Calculated properties

Calculations on AgScF4 in R-3m, #166 with rev-vdW-DF2 (remark: doubtful: it includes the strain energy of another functional's geometry) yield an E_form of -3.0 eV/atom.
Calculations on ScAsGa4Al2N8 in I-4m2, #119 with PBE yield a crystallographic density Dx of 4.750 g/cm³, a mean distance to the closest neighbouring atom of 1.963 Å, an a-axis length of 6.559 Å, a length of lattice vector c of 9.178 Å and an average As-site bond length (4 nearest neighbors) of 2.131 Å.
With PBE, we obtain for Ba3ZrTi2Se9 in P4mm, #99 a density of states N(E) averaged over approximately EF ± 0.4 eV of 0.253 states/eV per atom.
Calculations on a two-dimensional (2D) nanosheet of BO2N (-1% uniaxial strain in its plane, at right angles to a shortest lattice vector) with PBE0@PBE yield a calculated E_gap of 3.1 eV.